Computed values

Q: What does r²SCAN give for an interface-adjacent H interstitial at the coherent Al0.25Ga0.75N/GaN(0001) heterointerface (2.7 Å inside GaN from interface 1, where its (0001) Ga face meets Al0.25Ga0.75N, bonds to 1 N in charge state +1 and to 3 Ga in charge state -1) (remark: one site in one model; a metastable level in HSE06; the same calculation in HSE06 missed its lab check)?
A: The thermodynamic charge transition level ε(0/-1) referenced to the GaN valence band maximum is 1.49 eV.

Q: What does r²SCAN give for interstitial H near SiO2 on polar GaN faces (5.0 Å inside GaN from interface 1, where its (0001) Ga face meets SiO2, bonds to 1 N in charge state +1 and to 3 Ga in charge state -1) (remark: one site in one model; one charge is only metastable; the same calculation in HSE06 missed its lab check)?
A: The thermodynamic charge transition level ε(+1/0) referenced to the GaN valence band maximum is 3.10 eV.